First-principles data

- pristine InP(110) after adsorption of 0.7 HF/nm², 1.47 nm² surface cell: rev-vdW-DF2//r²SCAN+rVV10 (remark: r2SCAN+rVV10 missed its lab check on level shifts) shift of the vacuum level from the unmodified surface (against the potential deep in the slab) 0.26 eV
- β-Si3N4(0001) (6.0 NH2/nm², 6.0 NH/nm²) after F substitution of 4.0 NH2/nm², 1.50 nm² surface cell: RPBE//r²SCAN+rVV10 shift of the vacuum level from the unmodified surface (against the potential deep in the slab) 1.19 eV
- rearranged hexagonal La2O3(0001) surface, hydroxylated with OH groups, with 7.5 Br/nm² substituted one-for-one for OH, 1.20 nm² surface cell: rev-vdW-DF2//r²SCAN+rVV10 (remark: a rebuilt layer, which a real surface needn't reach) shift of the vacuum level from the unmodified surface (against the potential deep in the slab) 1.57 eV
- HCl-adsorbed anatase TiO2(101) (3.4 HCl/nm², initially bare), 1.16 nm² surface cell: HSE06//r²SCAN+rVV10 shift of the vacuum level from the unmodified surface (against the potential deep in the slab) 0.73 eV
- initially clean m-HfO2(-111) with substitutional S_O at an areal density of 5.3 nm⁻², 1.31 nm² surface cell: RPBE//r²SCAN+rVV10 shift of the vacuum level from the unmodified surface (against the potential deep in the slab) 1.39 eV
- silicon (111) surface, fully hydrogen-terminated with one H per top Si atom, after adsorbing 0.9 HF per nm², 1.15 nm² surface cell: HSE06//r²SCAN+rVV10 (remark: a rebuilt layer, which a real surface needn't reach; r2SCAN+rVV10 missed its lab check on level shifts) shift of the vacuum level from the unmodified surface (against the potential deep in the slab) 0.41 eV
- Si0.5Ge0.5(100)-(2×1) with one H on each dimer atom, after exchanging 3.3 H per nm² for Cl, 1.23 nm² surface cell: HSE06//r²SCAN+rVV10 (remark: one random arrangement of the alloy; r2SCAN+rVV10 missed its lab check on level shifts) shift of the vacuum level from the unmodified surface (against the potential deep in the slab) 0.70 eV
- (111)-oriented bixbyite In2O3 hydroxylated to 3.4 bridging OH per nm² and then covered with 0.6 adsorbed HCl per nm², 1.78 nm² surface cell: r²SCAN+rVV10 (remark: a rebuilt layer, which a real surface needn't reach) shift of the vacuum level from the unmodified surface (against the potential deep in the slab) 0.37 eV
- initially bare α-quartz SiO2(0001), closed by siloxane bridges, after replacing 0.7 O per nm² by 2 Cl each, 1.44 nm² cell: rev-vdW-DF2//r²SCAN+rVV10 shift of the vacuum level from the unmodified surface (against the potential deep in the slab) 0.00 eV
- hydroxylated rutile SnO2(110), with 4.7 terminal OH and 4.7 bridging OH per nm², after replacing 0.8 OH per nm² by F, 1.29 nm² surface cell: r²SCAN+rVV10 (remark: sensitive to the slab's thickness) shift of the vacuum level from the unmodified surface (against the potential deep in the slab) 0.16 eV
- bare buckled-dimer Ge(100), p(2×2) cell, following oxygen adsorption to 9.4 × 10¹⁴ cm⁻², 1.28 nm² surface cell: rev-vdW-DF2//r²SCAN+rVV10 (remark: a rebuilt layer, which a real surface needn't reach; r2SCAN+rVV10 missed its lab check on level shifts) shift of the vacuum level from the unmodified surface (against the potential deep in the slab) 0.64 eV
- initially clean monoclinic ZrO2(-111) with 3.0 O per nm² each replaced by 2 Br, 1.33 nm² surface cell: HSE06//r²SCAN+rVV10 shift of the vacuum level from the unmodified surface (against the potential deep in the slab) 1.26 eV
- clean AlN(10-10) surface after uptake of 6.5 Cl atoms/nm², 0.93 nm² surface cell: RPBE//r²SCAN+rVV10 (remark: a rebuilt layer, which a real surface needn't reach) shift of the vacuum level from the unmodified surface (against the potential deep in the slab) 1.64 eV
- 4H-SiC(0001), with one H on each top Si atom, after adsorbing 2.0 HF per nm², 0.98 nm² surface cell: RPBE//r²SCAN+rVV10 (remark: a rebuilt layer, which a real surface needn't reach; on the hexagonally stacked one of this polytype's two terraces; r2SCAN+rVV10 missed its lab check on level shifts) shift of the vacuum level from the unmodified surface (against the potential deep in the slab) 0.22 eV
- amorphous Al2O3 with OH (rearranged, 5.4 HCl adsorbed per nm²), 1.11 nm² surface cell: r²SCAN+rVV10 (remark: a rebuilt layer, which a real surface needn't reach; one patch of a glass that a learned potential made) shift of the vacuum level from the unmodified surface (against the potential deep in the slab) 1.72 eV
- monolayer MoS2, after replacing 5.7 S per nm² by O, 1.40 nm² cell: HSE06//r²SCAN+rVV10 shift of the vacuum level from the unmodified surface (against the potential deep in the slab) 0.72 eV